## loss of one H atom from adsorbed HCOOH to the Mo(110) surface, leaving HCOO* and H*, at a CH2CHCH2 precoverage of 2.7 per nm², 1.12 nm² cell
RPBE//rev-vdW-DF2 results
remark: not checked against measurements
energy of reaction with all species adsorbed separately: -1.35 eV